SmAg7Mn7ScF48 [P1] by r2SCAN meta-GGA (remark: 4f moments left out) → total magnetic moment per atom 0.22 μB/atom
rhombohedral Li₁₃N₇Zn₄ [#166] by r2SCAN meta-GGA → average volume per atom 10.1 Å³ per atom
cubic Ac₂O₇Th₂(110) surface [#227] by r2SCAN+rVV10 (remark: may be polar) → surface energy per unit area 1.33 J/m2
monoclinic AgInNaO₄Sc(102) surface [#11] by r2SCAN meta-GGA → surface energy per unit area 1.01 J/m2
triclinic AlF₈Nb [#2] by optB86b-vdW → average volume per atom 13.3 Å³ per atom
monoclinic HgI₃₂In₈Sr₃ [#12] by optB86b-vdW → total magnetic moment per atom 0.00 μB/atom
hexagonal AlInO₃ [#194] by r2SCANh → computed bandgap 3.97 eV
La2FeAlO6 [R-3] by r2SCAN+U → mass per unit volume 6.55 g/cm³, energy relative to competing phases 21 meV/atom
Cs8Na2In2OS7 [P1] by r2SCAN+rVV10 → E_form -1.35 eV per atom
rhombohedral Ba₄Ir₃O₁₂ [#166] by r2SCAN meta-GGA → mass per unit volume 7.61 g/cm³, energy relative to competing phases 42 meV/atom, cohesive energy per atom 5.20 eV per atom
Pd4Si [Cmmm] by r2SCAN meta-GGA → E_form -0.47 eV per atom
orthorhombic BaHfSe₃ [#62] by HSE06 hybrid DFT → computed bandgap 1.07 eV
orthorhombic MgGeN2 [Pna21], carriers: holes by HSE06 with spin-orbit coupling where it matters, at 300 K → HSE06 density-of-states hole mass mdh 1.52 mₑ
SnS [P213] by r2SCAN+rVV10 → mass per unit volume 4.71 g/cm³, energy relative to competing phases 52 meV/atom, cohesive energy per atom 3.74 eV per atom [experimental value: SnS (Pnma): cohesive energy = 682 kJ/mol, or 3.53 eV per atom (heats of formation); SnS (herzenbergite, Pnma): density = 5.197 g/cm³ (calculated from cell, X-ray)]
SmPd2Al3 [P6/mmm] by r2SCAN meta-GGA → modulus of rigidity (G) 68 GPa, modulus of elasticity 172 GPa
hexagonal HfMg [#187] by r2SCAN+rVV10 → modulus of rigidity (G) 35 GPa, modulus of elasticity 89 GPa